Computed values

crystal, case, theory, remark, result
"NH2/NH-terminated amorphous Si3N4 (4.3 NH2/nm², 4.3 NH/nm²)", "reaction hexyne → C6H10* (in which the surface's Si-N bond parts; hexyne = 3-hexyne), 1.16 nm² cell, gas at 10 Pa", transition-state theory on r2SCAN+rVV10, this method missed its lab check on sticking probabilities; its edge-sharing tetrahedra may be unusually reactive; one patch of a glass that a learned potential made; the adsorbed and transition states count from slightly different forms of the surface; the reference surface relaxed to a lower form; the slab has a lower form; the surface rearranged as it relaxed; with estimated vibrations, "log₁₀ of the net reaction rate per surface site (s⁻¹) at 150 °C, side reactions ignored -16.9; log₁₀ of the net reaction rate per surface site (s⁻¹) at 250 °C, side reactions ignored -13.9; log₁₀ of the net reaction rate per surface site (s⁻¹) at 350 °C, side reactions ignored -11.9; log₁₀ of the net reaction rate per surface site (s⁻¹) at 450 °C, side reactions ignored -10.4"
"methylated amorphous SiO2 (a model of SiOCH), with 2.8 Si-CH3 and 1.4 OH per nm²", "reaction OH* + CF3COOH → O2CCF3* + H2O, 1.45 nm² cell, gas at 10 Pa", transition-state theory on HSE06-D3(BJ)//r2SCAN+rVV10, r2SCAN+rVV10 missed its lab check on sticking probabilities; one patch of a glass that a learned potential made; the slab may have a lower form, "log₁₀ of the net reaction rate per surface site (s⁻¹) at 150 °C, side reactions ignored -5.7; log₁₀ of the net reaction rate per surface site (s⁻¹) at 250 °C, side reactions ignored -4.8; log₁₀ of the net reaction rate per surface site (s⁻¹) at 350 °C, side reactions ignored -4.2; log₁₀ of the net reaction rate per surface site (s⁻¹) at 450 °C, side reactions ignored -3.8"
amorphous Al2O3 film surface with an areal OH density of 7.2/nm², "reaction O-[C3H9Si]* + Mo(MeCp)(CO)2(NO) → O-Mo(CO)2(NO)* + [C3H9Si]MeCp (Mo(MeCp)(CO)2(NO) = dicarbonyl(methylcyclopentadienyl)(nitrosyl)molybdenum) at a full inhibitor layer of (dimethylamino)trimethylsilane (bound by SiMe3(NMe2) + H* → SiC3H9* + C2H7N; 2.7 per nm²), 1.11 nm² cell, gas at 10 Pa", transition-state theory on ωB97M-V//r2SCAN+rVV10, not checked against measurements; one patch of a glass that a learned potential made; the slab has a lower form; with estimated vibrations, "log₁₀ of the net reaction rate per surface site (s⁻¹) at 150 °C, side reactions ignored -33.0; log₁₀ of the net reaction rate per surface site (s⁻¹) at 250 °C, side reactions ignored -27.2; log₁₀ of the net reaction rate per surface site (s⁻¹) at 350 °C, side reactions ignored -23.3"
W(110) (clean surface), "reaction [C2H3O2]* + Mo(MeCp)(CO)2(NO) → [C2H3O2]Mo(MeCp)(CO)(NO)* + CO (Mo(MeCp)(CO)2(NO) = dicarbonyl(methylcyclopentadienyl)(nitrosyl)molybdenum) at a full inhibitor layer of acetic acid (bound by AcOH → C2H3O2* + ½ H2; 7.4 per nm²), 1.48 nm² cell, gas at 10 Pa", transition-state theory on r2SCAN+rVV10, not checked against measurements; an unconfirmed saddle; with estimated vibrations, "log₁₀ of the net reaction rate per surface site (s⁻¹) at 150 °C, side reactions ignored -19.7; log₁₀ of the net reaction rate per surface site (s⁻¹) at 250 °C, side reactions ignored -16.9; log₁₀ of the net reaction rate per surface site (s⁻¹) at 350 °C, side reactions ignored -15.0"